Formula & System & Method & Remark & Result \\
\hline
a-Ga-Zn-O (cation ratio Ga:Zn = 1:1) & O atom (bonded to 2 Ga and 1 Zn; 3.47 Å from the defect) at interstitial H (charge -1; as H on metal; nearest metals Ga at 1.5 Å, Zn at 2.1 Å, Ga at 2.7 Å, Zn at 2.9 Å and Ga at 3.1 Å) & LAK on r2SCAN geometries & such values missed their lab check; a learned potential made the glass; usually not the lowest form at this charge & ¹⁷O NMR quadrupolar coupling parameter C_Q 5.59 MHz \\
amorphous In-Ga-Zn oxide (In:Ga:Zn = 4:1:1) & O atom (bonded to 3 In; 3.23 Å from the defect) at an O vacancy (charge 0; the missing O was bonded to 4 In; nearest metals In at 1.8 Å, In at 2.0 Å, In at 2.4 Å, In at 2.7 Å and In at 3.6 Å) & DFT-r2SCAN & such values missed their lab check; a learned potential made the glass; it may ionize in a larger cell & ¹⁷O NMR quadrupolar coupling parameter C_Q 4.28 MHz; quadrupolar asymmetry 0.51 \\
a-InGaZnO (In:Ga:Zn = 10:1:1) & O atom (of a hydroxyl; neighbours In at 2.01 Å (which has 5 O), In at 2.16 Å (6 O), In at 2.49 Å (5 O); H at 1.043 Å; 1.04 Å from the defect) at interstitial H (charge +1; as a hydroxyl; nearest metals In at 2.5 Å, In at 2.6 Å, In at 2.6 Å, In at 2.7 Å and In at 3.2 Å) & HSE06 on r2SCAN geometries & such values missed their lab check; a learned potential made the glass; the sign means little, as η is near 1 & ¹⁷O NMR quadrupolar coupling parameter C_Q -3.38 MHz; quadrupolar asymmetry 0.95 \\
a-Ga-Zn-O (cation ratio Ga:Zn = 5:1) & O atom (bonded to 3 Ga; 2.54 Å from the defect) at an O vacancy (charge +2; the missing O was bonded to 2 Ga and 1 Zn; nearest metals Ga at 2.1 Å, Ga at 2.5 Å, Zn at 2.6 Å, Ga at 2.9 Å and Ga at 3.3 Å) & LAK on r2SCAN geometries & such values missed their lab check; a learned potential made the glass; includes a lasting rearrangement of the glass & ¹⁷O NMR quadrupolar coupling parameter C_Q 5.48 MHz \\